Ba2Au2Sn in C2/c by DFT-PBEsol => softest optical mode frequency at q = 0 (negative if unstable) 39.34 1/cm
MnFePd3Ni3 in C2/m by SevenNet-0 (machine-learned potential) => softest optical mode frequency at q = 0 (negative if unstable) 33.04 1/cm
Ta2AuNiCu2In2 in P-4m2 by DFT-PBEsol => softest optical mode frequency at q = 0 (negative if unstable) 40.73 1/cm
Ba2ScTaO6 in P4/mmm by DFT-PBEsol => softest optical mode frequency at q = 0 (negative if unstable) -46.56 1/cm
Mg3Sc2O6 in R3m by DFT-PBEsol => softest optical mode frequency at q = 0 (negative if unstable) 78.58 1/cm, mean electronic dielectric constant ε∞ 3.703, directionally averaged long-wavelength refractive index 1.924, birefringence n∥ − n⊥ relative to the optic axis -0.065
ZrAgAl in P-62m by DFT-PBEsol => softest optical mode frequency at q = 0 (negative if unstable) 91.96 1/cm
LiNbS2 in P-6m2 by vdW-DF-C09 => softest optical mode frequency at q = 0 (negative if unstable) 216.3 1/cm
SnPb3STe3 in P3m1 by SevenNet-l3i5 (machine-learned potential) => softest optical mode frequency at q = 0 (negative if unstable) -50.76 1/cm
HSbTe2 in C2/m by rev-vdW-DF2 => softest optical mode frequency at q = 0 (negative if unstable) 35.45 1/cm, optical absorption threshold at 10 per micron 1.344 eV, reflectance R at λ = 589 nm 53.14 %, n(589 nm) 4.864, Im(ñ) at 589 nm 2.670, n(193 nm) 1.318
C9H5N in P-1 by r2SCAN+D3(BJ) => softest optical mode frequency at q = 0 (negative if unstable) 25.74 1/cm
ZrW2MoC4 in C2/m by MACE-MPA-0 (machine-learned potential) => softest optical mode frequency at q = 0 (negative if unstable) -63.75 1/cm
CdTaNi2 in P4/mmm by SevenNet-l3i5 (machine-learned potential) => softest optical mode frequency at q = 0 (negative if unstable) 66.46 1/cm
AuGaO2 in P63/mmc by DFT-PBEsol => softest optical mode frequency at q = 0 (negative if unstable) 50.32 1/cm
ZrTaAg8 in C2/m by DFT (r2SCAN) => softest optical mode frequency at q = 0 (negative if unstable) 46.96 1/cm
AuIn3P2Te2 in P-4m2 by DFT-PBEsol => softest optical mode frequency at q = 0 (negative if unstable) 16.82 1/cm
Hf2Zr7C6 in P1 by PET-OMAD-S (machine-learned potential) => softest optical mode frequency at q = 0 (negative if unstable) 102.4 1/cm
Zr6CuSn in Pm-3 by PET-OMAD-S (machine-learned potential) => softest optical mode frequency at q = 0 (negative if unstable) 78.90 1/cm
GaAl5P6 in P31m, ε_[11-20] = +0.5%, uniaxial by DFT-PBEsol => softest optical mode frequency at q = 0 (negative if unstable) 92.26 1/cm, mean electronic dielectric constant ε∞ 8.737, directionally averaged long-wavelength refractive index 2.956
t-Te by DFT (LDA) => softest optical mode frequency at q = 0 (negative if unstable) 78.01 1/cm
InGe2 in I4/mmm by DFT-PBEsol => softest optical mode frequency at q = 0 (negative if unstable) 46.32 1/cm
Au8Zn2Al in C2/m by DFT (r2SCAN) => softest optical mode frequency at q = 0 (negative if unstable) 22.06 1/cm
ZrMo2 in Fd-3m, constrained to the ZrCo2 lattice by DFT (LDA) => softest optical mode frequency at q = 0 (negative if unstable) 118.1 1/cm
LaCuSTe in R-3m by PET-OMat-S (machine-learned potential) => softest optical mode frequency at q = 0 (negative if unstable) 29.82 1/cm
Tl2SiSTe2 in I4mm by PET-OMat-S (machine-learned potential) => softest optical mode frequency at q = 0 (negative if unstable) -48.67 1/cm